Calculated properties

| Compound | Symmetry | Functional | VB1–VB2 splitting [eV] |
|---|---|---|---|
| Cs3Sr2CaBr9 | P-3m1 | r²SCAN+rVV10 | 0.00 |